First-principles data

Within PBE0-D3(BJ)//ωB97X-D3(BJ), the gas-phase dissociative ionization e⁻ + SnMe3(CH2Ph) → SnMe3⁺ + CH2Ph + 2 e⁻ (remark: not checked against measurements) is found to have a reaction threshold energy from thermochemistry at 0 K of 8.72 eV. An O atom (neighbours Zn at 1.95 Å (which has 4 O), Zn at 2.14 Å (4 O), In at 2.16 Å (5 O), In at 2.25 Å (5 O); 2.63 Å from the defect) at an O vacancy (charge 0; the missing O was bonded to 1 In and 3 Zn; nearest metals In at 1.7 Å, Zn at 2.0 Å, Zn at 2.3 Å, Zn at 2.5 Å and Zn at 3.4 Å) in amorphous In-Ga-Zn oxide (In:Ga:Zn = 3:1:2) was studied in HSE06 on r2SCAN geometries (remark: such values missed their lab check; a learned potential made the glass; it may ionize in a larger cell), where its ¹⁷O QCC (C_Q) equals 3.19 MHz and its asymmetry ηQ of the quadrupole coupling tensor equals 0.66.